When C8H8FNO in Cc, No. 9 is calculated with r2SCAN+rVV10, the bandgap pressure coefficient αP is -172 meV/GPa, the calculated band gap volume deformation potential is 2.09 eV and the inverse volume compressibility is 12.1 GPa.
When Na3AuO2 in P42/mnm, No. 136 is calculated with r²SCAN, the bandgap pressure coefficient αP is 5.0 meV/GPa, the calculated band gap volume deformation potential is -0.22 eV, the calculated volume deformation potential of the minimum direct band gap is -0.22 eV and the inverse volume compressibility is 44.3 GPa.
When ZnGa4As4S in R3m, No. 160 is calculated with r²SCAN, the bandgap pressure coefficient αP is 88.1 meV/GPa, the calculated band gap volume deformation potential is -6.39 eV, the calculated volume deformation potential of the minimum direct band gap is -6.39 eV and the inverse volume compressibility is 72.6 GPa.
When Mg(VO)2(PO4)2 in C2/m, No. 12 is calculated with r2SCAN+U, the bandgap pressure coefficient αP is -4.3 meV/GPa, the calculated band gap volume deformation potential is 0.48 eV, the calculated volume deformation potential of the minimum direct band gap is 0.74 eV, the fractional change in magnetic moment per fractional change in volume is 0.29 and the inverse volume compressibility is 112 GPa.